First-principles data

[HSE06] an O vacancy in amorphous In-Y oxide (In:Y = 5:1), Fermi level at the conduction band minimum, against ½O2 (remark: a learned potential made the glass; not checked against measurements): standard deviation of the defect formation energy across sites (q = +2) = 0.53 eV
[DD-PBE0] an O vacancy holding one H in amorphous In-Hf oxide (In:Hf = 5:1), Fermi level at the conduction band minimum, against ½O2 and ½H2 (remark: a learned potential made the glass; not checked against measurements): standard deviation of the defect formation energy across sites (q = +1) = 0.37 eV
[DD-PBE0] amorphous indium gallium zinc oxide (In:Ga:Zn = 5:1:3 in atomic ratio) with interstitial chlorine, Fermi energy at EC, chemical potential set by ½Cl2 (remark: a learned potential made the glass; not checked against measurements): standard deviation of the defect formation energy across sites (q = -1) = 0.60 eV